DFT results

| formula | space group | system | functional | calculated bandgap [eV] |
|---|---|---|---|---|
| Cd1 Sb2 | No. 33 | - | revTPSS | 0.73 |
| As1 N2 P1 Ta4 | No. 187 | in the unit cell of V4N2PAs | PBEsol | 0.00 |